Computed values

1. FeO(OH) (Pca21): r2SCAN stabilization energy of the best altermagnetic state over the best non-altermagnetic state 55.3 meV per magnetic atom
2. YPtGe (Imm2): PBEsol total magnetic moment per atom 0.0 μB/atom
3. KBe$_2$F$_5$ (C2): r2SCAN heat of formation -3.4 eV per atom
4. FeCrWO$_6$ (P$\bar{4}$2$_1$m): PBE+U volume 11 Å^3/atom
5. BaMnP2 (Amm2): r2SCAN largest atomic magnetic moment 3.78 Bohr magnetons, saturation magnetization 0.00 T, FM stabilisation energy against the most favourable competing order -501 meV per magnetic atom
6. Gd$_2$Pd$_5$S$_8$ (P$\bar{4}$m2): r2SCAN volume 20 Å^3/atom
7. CsRbPa$_2$S$_6$ (P4/mmm): r²SCAN+rVV10 total magnetic moment per atom 0.0 μB/atom
8. Cd$_3$Si$_{13}$P$_{12}$Cl$_{10}$ (P31m): r2SCAN volume 25 Å^3/atom
9. Li$_2$MgZrO$_4$ (I$\bar{4}$m2): r²SCAN+rVV10 theoretical E$_g$ 3.7 eV
10. Ra$_3$Dy$_4$O$_9$ (R32): HSE06 (remark: 4f levels left out) theoretical smallest direct band-gap energy E$_g$,dir 4.33 eV
11. GdRhC6 (P-3m1): r2SCAN volume 12 Å^3/atom
12. MnAlF$_5$ (Cmcm): r²SCAN+U+rVV10 total magnetic moment per atom 0.0 μB/atom